Q: What does rev-vdW-DF2 give for PtSeS (space group Pm) (Pm configuration, 46% heteroatomic pairs)?
A: The total energy with respect to the P2/m configuration with 67% unlike-atom pairs is 5.345 meV per atom.